formula, case, functional, remark, result
reactant-complex minimum on the gas-phase potential energy surface for HfI4 + cyclo[NHSiH2NHSiH2] → Hf(NHSiH2NHSiH2I)I3, singlet; second reactant: a molecular model of a silazane ring of two Si; surface modeled: silicon nitride, ωB97X-D3(BJ), -, r_Si–I (bond formed during the reaction) 3.69 Å; Mayer bond order (MBO) of the Si–I bond created during the reaction 0.04
gaseous SiI(OMe)2, name: iododimethoxosilicon, ωB97X-D3(BJ), -, d(Si–I) 2.467 Å; center–ligand internuclear distance R(Si–O) 1.629 Å; angle subtended at Si by I and O 110 °; angle subtended at Si by two O atoms 105 °
gas-phase formation of MoO2(SiH3)I and SiH3I from MoO2I2 and Si2H6 by silylation, -, ωB97X-D3(BJ), -, Si–I internuclear separation for the new bond in the second-listed product 2.42 Å; Mayer bond order of the new Si-I bond in the second product 1.14; Hirshfeld charge on Si in the second product 0.28 e
gas-phase reaction SiBr4 + HI → SiBr3I + HBr, -, ωB97X-D3(BJ), -, interatomic distance R(Si-I) of the newly created bond in the first product 2.39 Å; Mayer bond order of the first product's new silicon–iodine bond 1.25; charge on Si in the first product from Hirshfeld population analysis 0.23 e; H–Br internuclear separation for the new bond in the second-listed product 1.42 Å; Mayer bond order of the new H-Br bond in the second product 0.99
gaseous SiI(NMe2)3, name: tris(dimethylamino)iodosilane, ωB97X-D3(BJ), -, d(Si–I) 2.491 Å; center–ligand internuclear distance R(Si–N) 1.701 Å; angle subtended at Si by I and N 107 °; angle subtended at Si by two N atoms 112 °
gas-phase transition state leading from HfI4 and cyclic CH2SiH2CH2SiH2 to Hf(CH2SiH2CH2SiH2I)I3, singlet path; second reactant: a molecular model of a carbosilane ring of two Si; surface modeled: a low-k organosilicate, ωB97X-D3(BJ), "another of the model's groups binds in the highest saddle, which may lie too low", incipient Si–I bond distance 2.67 Å; Mayer bond order of the incipient Si···I bond 0.70
gas-phase formation of SiHCl2I and AlClI2 from SiHCl3 and AlI3 via ligand exchange, -, ωB97X-D3(BJ), -, interatomic distance R(Si-I) of the newly created bond in the first product 2.40 Å; Mayer bond order of the first product's new silicon–iodine bond 1.21; charge on Si in the first product from Hirshfeld population analysis 0.30 e
exit-channel complex of the gas-phase MoO2I2 + Si2H6 → MoO2(SiH3)I + SiH3I silylation, multiplicity = 1, ωB97X-D3(BJ), -, r_Si–I (bond formed during the reaction) 2.47 Å; Mayer bond order (MBO) of the Si–I bond created during the reaction 0.98
abstraction SiH3I(g) + H(g) → SiH3(g) + HI(g), -, ωB97X-D3(BJ), -, length of the reacting Si–I bond in the first reactant 2.42 Å; MBO(Si–I) for the reacting bond in the first reactant 1.14; atomic charge of Si in the first reactant from Hirshfeld population analysis 0.28 e
gas-phase ligand-exchange TS for TaI5 + SiH2Cl2 → TaClI4 + SiH2ClI, singlet pathway, ωB97X-D3(BJ), -, incipient Si–I bond distance 2.73 Å; Mayer bond order of the incipient Si···I bond 0.63
pre-reaction complex of the gas-phase reaction HfI4 + Si(CH3)(OSiH3)3 → Hf(CH3)I3 + SiI(OSiH3)3, singlet; second reactant: a molecular model of a methyl; surface modeled: a low-k organosilicate, ωB97X-D3(BJ), -, r_Si–I (bond formed during the reaction) 3.74 Å; Mayer bond order (MBO) of the Si–I bond created during the reaction 0.00
gas-phase formation of SiCl3I and AlClI2 from SiCl4 and AlI3 via ligand exchange, -, ωB97X-D3(BJ), -, interatomic distance R(Si-I) of the newly created bond in the first product 2.39 Å; Mayer bond order of the first product's new silicon–iodine bond 1.24; charge on Si in the first product from Hirshfeld population analysis 0.29 e
gaseous SiI(OMe)3⁻, "doublet, anion of: iodotrimethoxysilane", ωB97X-D3(BJ), the ion is at best metastable, d(Si–I) 2.985 Å; minimum Si–O distance between central atom and ligand 1.670 Å; longest Si(center)–O(ligand) distance 1.691 Å; smallest I–Si–O valence angle 95 °; maximum I–Si–O valence angle 150 °; smallest ∠(O–Si–O) 101 °
the transition state of the gas-phase ligand exchange SiH2I2 + Al(CH3)3 → SiH2ICH3 + Al(CH3)2I, singlet path, ωB97X-D3(BJ), -, bond-breaking Si···I distance 2.65 Å; Mayer bond order of the breaking Si–I bond 0.73; bond-breaking Al···C distance 2.13 Å; Mayer bond order of the breaking Al–C bond 0.53; incipient Si–C bond distance 2.15 Å; Mayer bond order of the incipient Si···C bond 0.67
gaseous SiI(OMe)3⁺, "doublet, cation of: iodotrimethoxysilane", ωB97X-D3(BJ), -, d(Si–I) 2.608 Å; minimum Si–O distance between central atom and ligand 1.579 Å; longest Si(center)–O(ligand) distance 1.595 Å; smallest I–Si–O valence angle 90 °; maximum I–Si–O valence angle 107 °; smallest ∠(O–Si–O) 116 °
pre-reaction complex of the gas-phase reaction HfI4 + Si(NH2)(OSiH3)3 → Hf(NH2)I3 + SiI(OSiH3)3, singlet; second reactant: a molecular model of an amino group on oxide; surface modeled: silicon oxynitride, ωB97X-D3(BJ), -, r_Si–I (bond formed during the reaction) 3.73 Å; Mayer bond order (MBO) of the Si–I bond created during the reaction 0.00
gas-phase ligand-exchange TS for TaI5 + Si2H6 → TaHI4 + SiH3SiH2I, singlet pathway, ωB97X-D3(BJ), -, incipient Si–I bond distance 2.64 Å; Mayer bond order of the incipient Si···I bond 0.70
transition state for gas-phase abstraction from SiH2I2 by atomic hydrogen to give SiH2I and HI, on the doublet potential energy surface, ωB97X-D3(BJ), -, bond-breaking Si···I distance 2.58 Å; Mayer bond order of the breaking Si–I bond 0.84; incipient H–I bond distance 1.86 Å; Mayer bond order of the incipient H···I bond 0.55
the reactant complex of the gas-phase ligand exchange TaI5 + SiH3N(CH3)2 → Ta(N(CH3)2)I4 + SiH3I, singlet, ωB97X-D3(BJ), -, r_Si–I (bond formed during the reaction) 3.40 Å; Mayer bond order (MBO) of the Si–I bond created during the reaction 0.07
reactant-complex minimum on the gas-phase potential energy surface for HfI4 + cyclo[OSiH2OSiH2OSiH2] → Hf(OSiH2OSiH2OSiH2I)I3, singlet; second reactant: a molecular model of a siloxane ring of three Si; surface modeled: silica, ωB97X-D3(BJ), -, r_Si–I (bond formed during the reaction) 3.45 Å; Mayer bond order (MBO) of the Si–I bond created during the reaction 0.08